{"formula": "Mg3Au2In3", "sg": "#189", "xc": "DFT-r2SCAN", "density of states at the Fermi level [per eV per atom]": 0.32}
{"formula": "Ca5Mg2Ga2", "sg": "#64", "xc": "DFT-r2SCAN", "density of states at the Fermi level [per eV per atom]": 0.81}
{"formula": "Sc3Fe4Ge2Si2", "sg": "#71", "xc": "DFT-r2SCAN", "density of states at the Fermi level [per eV per atom]": 0.62}
{"formula": "Nb2C", "sg": "#164", "xc": "DFT-r2SCAN", "density of states at the Fermi level [per eV per atom]": 0.27}
{"formula": "Sr3NiIn3Ge2", "sg": "#189", "xc": "DFT-r2SCAN", "density of states at the Fermi level [per eV per atom]": 0.37}
{"formula": "LaYSn", "sg": "#139", "xc": "DFT-r2SCAN", "density of states at the Fermi level [per eV per atom]": 0.54}
{"formula": "Ta6Fe5Ru", "sg": "#65", "xc": "DFT-r2SCAN", "density of states at the Fermi level [per eV per atom]": 0.63}
{"formula": "LaMgPd2Ge2", "sg": "#164", "xc": "DFT-r2SCAN", "density of states at the Fermi level [per eV per atom]": 0.50}